Ca3Ga2N4 (C2/c), on the lattice of Ca3Al2N4 | GLLB-SC | mh* (harmonic average over directions): 0.704 m_e
NbTaO5 (Pmc2_1), biaxially strained by -2.25% in the (001) plane, cell otherwise fixed | DFT (PBE) (remark: doubtful: a control may not isolate what it is meant to, or may not be quite as described) | mh* (harmonic average over directions): 4.199 m_e
Zn2CaN2 (P-3m1) | r2SCAN meta-GGA | mh* (harmonic average over directions): 0.324 m_e
InScLa2O6 (Fm-3m) | DFT (PBE) (remark: doubtful) | mh* (harmonic average over directions): 0.797 m_e
CdPbO2 (P4/nmm) | rev-vdW-DF2 (remark: doubtful) | mh* (harmonic average over directions): 0.991 m_e
TiHfPb2O6 (Pmm2) | PBE+U (remark: doubtful) | mh* (harmonic average over directions): 0.571 m_e
Ruddlesden–Popper Ti3La2Na2O10, +4.5% isotropic strain within the (001) plane | r2SCAN meta-GGA | mh* (harmonic average over directions): 1.567 m_e
Ga4PAs3 (P3m1), at 1.5 GPa | PW91 | mh* (harmonic average over directions): 0.100 m_e
AlB3N4 (P-4m2), +1.5% biaxial strain in the (110) plane | DFT (PBE) | mh* (harmonic average over directions): 0.784 m_e | elastic strain energy: 5.634 meV atom⁻¹ | mean in-plane normal stress in the tension-positive convention: 9.153 GPa
LiNa3Cl3I (R3m), biaxially strained by +2% in the (0001) plane, cell otherwise fixed | DFT (PBEsol) | mh* (harmonic average over directions): 0.685 m_e | elastic strain energy: 2.925 meV atom⁻¹ | mean in-plane normal stress in the tension-positive convention: 1.049 GPa
K2SbNbO6 (Pmm2), -2% isotropic strain within the (100) plane | RPBE | mh* (harmonic average over directions): 1.196 m_e
δ-H3AlO3, -2% isotropic strain within the (001) plane | DFT-LDA (remark: doubtful) | mh* (harmonic average over directions): 2.062 m_e
AgRbCsSbCl6 (F-43m) | DFT (PBEsol) | mh* (harmonic average over directions): 0.359 m_e
In2GaN3 (P-3m1), with the lattice vectors of AlIn2N3 | DFT (PBE) (remark: doubtful) | mh* (harmonic average over directions): 0.607 m_e
CdZnTe2 (P3m1), [11-20] axis strained uniaxially by -1.5% | optB88-vdW | mh* (harmonic average over directions): 0.196 m_e
Sc3YLu2O9 (P3m1) | DFT (PBEsol) | mh* (harmonic average over directions): 0.927 m_e
Mo2GaLiO8 (P-1), biaxially strained by -3.6% in the (010) plane, cell otherwise fixed | DFT (PBEsol) (remark: doubtful: two programs disagree under PBEsol) | mh* (harmonic average over directions): 4.466 m_e
Sn3S5Se (P3m1), +3% uniaxial strain along [0001], other dimensions held | PBE+D3(BJ) | mh* (harmonic average over directions): 0.520 m_e | elastic strain energy: 1.287 meV atom⁻¹ | σ_uniaxial (tensile > 0): 0.769 GPa
MgZnHf2O6 (R3) | GLLB-SC (remark: doubtful) | mh* (harmonic average over directions): 2.471 m_e
HfGeSi4N8 (I-4), [001] axis strained uniaxially by +1% | DFT (PBEsol) (remark: doubtful) | mh* (harmonic average over directions): 2.259 m_e
ZnSnO2 (P4mm) | rVV10 (remark: doubtful) | mh* (harmonic average over directions): 1.276 m_e
In3AlCd2O8 (R-3m), +1.2% isotropic strain within the (0001) plane | DFT-LDA (remark: doubtful) | mh* (harmonic average over directions): 1.774 m_e
Sn3N4 (I-43d) | DFT (PBEsol) (remark: doubtful) | mh* (harmonic average over directions): 0.941 m_e
Pb3Sn2TiO9 (Pm) | DFT (PBEsol) | mh* (harmonic average over directions): 0.813 m_e
Si2GeO6 (C2), +1.5% biaxial strain in the (001) plane | revPBE+D3(BJ) (remark: doubtful) | mh* (harmonic average over directions): 3.179 m_e
SnSi3C4 (Amm2), -0.8% uniaxial strain along [100] | DFT (PBE) | mh* (harmonic average over directions): 0.468 m_e
NaInCl4 (P3m1) | LDA+SOC (remark: doubtful) | mh* (harmonic average over directions): 2.095 m_e
Cs6OBr4 (R-3c), -1.5% isotropic strain within the (10-10) plane | DFT (PBEsol) (remark: doubtful) | mh* (harmonic average over directions): 5.968 m_e
Rb3Na2Br5 (I4/mmm), +3% biaxial strain in the (001) plane | DFT (PBE) (remark: doubtful) | mh* (harmonic average over directions): 1.895 m_e
GaInSe2 (P3m1), -0.75% isotropic strain within the (0001) plane | GLLB-SC | mh* (harmonic average over directions): 0.336 m_e
Pb2NaRbCl6 (P4/mmm), at a pressure of 1.5 GPa | PBE+D3 | mh* (harmonic average over directions): 0.202 m_e
Sn2S3Se (Imm2), +2.4% uniaxial deformation along [100], cell otherwise fixed | GLLB-SC (remark: doubtful) | mh* (harmonic average over directions): 0.873 m_e